DFT results

orthorhombic LuFBr2 [Immm] was studied in vdW-DF, where its calculated band gap E_g equals 3.62 eV.

Within r²SCAN, rhombohedral Ba2IrCu [R3m] (+0.75% isotropic strain within the (0001) plane) is found to have a calculated band gap E_g of 0.00 eV.

Within r2SCAN+SOC, monoclinic Be2HgZnS4 [Cm] (constrained to the Be2HgZnSe4 lattice) is found to have a calculated band gap E_g of 1.75 eV.

LaScC [Pmmn] was studied in r²SCAN, where its calculated band gap E_g equals 0.00 eV.

Within r²SCAN, Cd4SSe2Te [Amm2] is found to have a calculated band gap E_g of 0.63 eV.

orthorhombic TiTaRuAl3 [Amm2] was studied in r2SCAN+D3(BJ)-ATM, where its calculated band gap E_g equals 0.00 eV.

Within r²SCAN, rhombohedral Ga4NP2As [R3m] is found to have a calculated band gap E_g of 0.00 eV.

YPt2Ga3 [P6/mmm] was studied in HSE06, where its calculated band gap E_g equals 0.00 eV.

Within LDA, Ta2GaC MAX phase [P63/mmc] (+2.4% uniaxial strain along [1-100]) is found to have a calculated band gap E_g of 0.00 eV.

Within HISS, NbPd [Pmma] is found to have a calculated band gap E_g of 0.00 eV.

orthorhombic SiC [I212121] was studied in MS-PBEl, where its calculated band gap E_g equals 0.00 eV. In experiments on SiC (3C), the band gap is 2.3 eV (indirect; same value listed for 0 K and room temperature).

orthorhombic CsAuCdSe2 [Cmme] (+0.75% isotropic strain within the (001) plane) was studied in MS2, where its calculated band gap E_g equals 2.14 eV.

Within LDA, CrB-type CaSi (under uniaxial strain of -1% in the [100] direction) is found to have a calculated band gap E_g of 0.00 eV.

rhombohedral Bi4SeTe5 [R-3m] was studied in rVV10, where its calculated band gap E_g equals 0.16 eV.

Within DD-RSH-CAM, cubic Rb4ClBr3 [Pm-3m] is found to have a calculated band gap E_g of 7.88 eV.

Within GW (G0W0 from r2SCAN), triclinic CaMnBrCl5 [P1] is found to have a calculated band gap E_g of 3.13 eV.

Within r²SCAN, orthorhombic Ge2SiN4 [Imma] (-1.5% isotropic strain within the (001) plane) is found to have a calculated band gap E_g of 2.85 eV.

Within HSE06, Hf4ZnInN2 [P-6m2] is found to have a calculated band gap E_g of 0.00 eV.

hexagonal TaNb2C3 [P-62c] was studied in HSE12, where its calculated band gap E_g equals 0.00 eV.

Within PBEsol, tetragonal ZnSb2 [I4122] is found to have a calculated band gap E_g of 0.00 eV.

Within HISS, orthorhombic ScZnRhO4 [Imma] (+0.75% isotropic strain within the (100) plane) is found to have a calculated band gap E_g of 3.70 eV.

perovskite KZnF3 (under an applied pressure of 20 GPa) was studied in PBEsol, where its calculated band gap E_g equals 4.18 eV.

Within SG4, rhombohedral Pb4CdSTe4 [R-3m] (under an applied pressure of 4 GPa) is found to have a calculated band gap E_g of 0.20 eV.

orthorhombic Ta4GeSi7 [Pmm2] (constrained to the W4GeSi7 lattice) was studied in HSE06, where its calculated band gap E_g equals 0.00 eV.